Simulation summary

| formula | symmetry | case | method | remark | result |
|---|---|---|---|---|---|
| La$_{2}$Pd$_{5}$Pt$_{3}$Al$_{6}$ | Pm | - | AM05 | doubtful: it includes the strain energy of another functional's geometry | formation energy -0.9 eV per atom |
| Mo$_{2}$SSe$_{2}$Te | - | free-standing 2D crystal | HSE06 | - | calculated largest E$_{g}$ near the Fermi energy 1.903 eV; calculated energy separation between the highest filled and lowest empty states 1.903 eV |